Formula & Symmetry & System & Theory & Result & lab value \\
\hline
HfCoGa2 & Cmcm & - & r2SCAN & lattice constant a 3.991 Å; lattice constant b 9.402 Å; lattice constant c 6.351 Å; density 10.51 g/cm³; mean distance to the nearest neighbour 2.467 Å; shortest distance from Co to its first shell of neighbours 2.409 Å & - \\
CrLiS$_{2}$ & C2/m, No. 12 & at 6 GPa & PBEsol & lattice constant a 5.679 Å; lattice constant b 3.373 Å; lattice constant c 5.767 Å; density 3.700 g/cm³; mean distance to the nearest neighbour 2.369 Å & CrLiS2 (ordered NiAs type, P-3m1) at ambient pressure: density = 3.26 g/cm³ (X-ray density, X-ray diffraction) \\
Pb$_{5}$Se$_{7}$Sn$_{2}$ & Immm, No. 71 & - & r2SCAN & lattice constant a 4.337 Å; lattice constant b 6.138 Å; lattice constant c 30.38 Å; density 7.500 g/cm³; mean distance to the nearest neighbour 3.047 Å & - \\
Al3PAs2 & P-3m1 & - & r2SCAN & lattice constant a 3.652 Å; lattice constant c 9.057 Å; density 4.155 g/cm³; mean distance to the nearest neighbour 2.574 Å & - \\
C$_{4}$H$_{6}$As$_{10}$ & P2$_{1}$/c, No. 14 & - & r²SCAN+D3(BJ) & lattice constant a 3.992 Å; lattice constant b 15.58 Å; lattice constant c 11.22 Å; density 3.830 g/cm³; mean distance to the nearest neighbour 1.687 Å; β of the conventional cell 93.79 ° & - \\
Ga$_{4}$In$_{2}$PSb$_{5}$ & P3m1, No. 156 & - & r2SCAN & lattice constant a 4.347 Å; lattice constant c 21.62 Å; density 5.391 g/cm³; mean distance to the nearest neighbour 2.643 Å & - \\
O$_{7}$Sc$_{2}$Sr$_{3}$ & I4/mmm, No. 139 & - & r2SCAN & lattice constant a 4.101 Å; lattice constant c 20.80 Å; density 4.412 g/cm³; mean distance to the nearest neighbour 2.192 Å; shortest distance from O to its first shell of neighbours 2.051 Å; longest distance from O to its first shell of neighbours 2.096 Å & - \\
X2-O$_{5}$Sc$_{2}$Si & - & +0.75% biaxial strain in the (001) plane & r2SCAN & lattice constant a 13.81 Å; lattice constant b 6.487 Å; lattice constant c 9.921 Å; density 3.467 g/cm³; mean distance to the nearest neighbour 1.775 Å; shortest distance from O to its first shell of neighbours 1.622 Å & unstrained O5Sc2Si (C2/c): density = 3.49 g/cm³ \\
OSiZr$_{3}$ & Cmcm, No. 63 & - & r2SCAN & lattice constant a 3.509 Å; lattice constant b 11.06 Å; lattice constant c 8.506 Å; density 6.396 g/cm³; mean distance to the nearest neighbour 2.378 Å & - \\
CrMnO$_{8}$Sb$_{2}$ & Cmmm, No. 65 & - & r2SCAN & lattice constant a 6.425 Å; lattice constant b 6.749 Å; lattice constant c 6.096 Å; density 6.011 g/cm³; mean distance to the nearest neighbour 1.974 Å; shortest distance from Sb to its first shell of neighbours 1.973 Å & - \\
Co$_{4}$PSi$_{3}$Y$_{2}$ & P4mm, No. 99 & +1% uniaxial strain along [110] & r2SCAN & lattice constant a 3.885 Å; lattice constant c 9.496 Å; density 6.125 g/cm³; mean distance to the nearest neighbour 2.394 Å; shortest distance from P to its first shell of neighbours 2.221 Å; longest distance from P to its first shell of neighbours 2.456 Å & - \\
TlGaSeTe & P-6m2 & -3% biaxial strain in the (0001) plane & r²SCAN+D3(BJ) & lattice constant a 3.947 Å; lattice constant c 17.37 Å; density 6.809 g/cm³; mean distance to the nearest neighbour 2.662 Å; shortest distance from Ga to its first shell of neighbours 2.438 Å; longest distance from Ga to its first shell of neighbours 2.517 Å & - \\